Calculated properties

| crystal | symmetry | theory | result | lab value |
|---|---|---|---|---|
| hexagonal PdTe | - | r2SCAN | D(EF) with spin-orbit interaction 0.55 per eV per atom | - |
| BiPt2Se3 | P-3m1, #164 | r²SCAN+rVV10 | D(EF) with spin-orbit interaction 0.35 per eV per atom | - |
| UReC2 | Pnma, #62 | r2SCAN | D(EF) with spin-orbit interaction 0.46 per eV per atom | - |
| alpha-Ta2C | P-3m1 | r2SCAN | D(EF) with spin-orbit interaction 0.19 per eV per atom; cohesive energy with SOC 8.26 eV/atom | Ta2C (hexagonal): cohesive energy = 8.58 eV per atom (atomization energy from thermochemical data at 298 K) |
| Mg4Ir7As6 | Im-3m, #229 | r2SCAN | D(EF) with spin-orbit interaction 0.34 per eV per atom | - |
| NaCl-type NpP | - | r2SCAN | D(EF) with spin-orbit interaction 0.52 per eV per atom | - |
| PuTe3 | Cmcm | r²SCAN+rVV10 | D(EF) with spin-orbit interaction 0.65 per eV per atom | - |
| Sc2Hf3N4 | P-3m1, #164 | r2SCAN | D(EF) with spin-orbit interaction 0.33 per eV per atom; cohesive energy with SOC 6.91 eV/atom | - |
| AcVGe3 | P63/mmc, #194 | r2SCAN | D(EF) with spin-orbit interaction 0.09 per eV per atom | - |
| Hf2NbSe6 | C2/m, #12 | r²SCAN+rVV10 | D(EF) with spin-orbit interaction 0.35 per eV per atom | - |
| Sr2NiIr | R3m | r²SCAN+rVV10 | D(EF) with spin-orbit interaction 1.06 per eV per atom | - |
| Sr2Mn3Sb2O2 | I4/mmm, #139 | r2SCAN | D(EF) with spin-orbit interaction 0.23 per eV per atom | - |
| AgSb | Cmcm, #63 | r²SCAN+rVV10 | D(EF) with spin-orbit interaction 0.36 per eV per atom | - |
| PtNb8S20 | C2/m, #12 | r²SCAN+rVV10 | D(EF) with spin-orbit interaction 0.26 per eV per atom; cohesive energy with SOC 5.24 eV/atom | - |
| Sr6IrZn | C2/m, #12 | r²SCAN+rVV10 | D(EF) with spin-orbit interaction 0.72 per eV per atom | - |
| Au2TeSe | Cm | r²SCAN+rVV10 | D(EF) with spin-orbit interaction 0.16 per eV per atom | - |